Q: What does HSE give for HfGe2SiO8 (C2/m) (at the lattice parameters of HfTi2SiO8)?
A: The calculated energy gap is 3.77 eV.

Task: estimate the MEAM (force field) result for hcp iridium (P63/mmc) (remark: without LO-TO splitting).
Answer: top zone-centre optical mode 275 cm⁻¹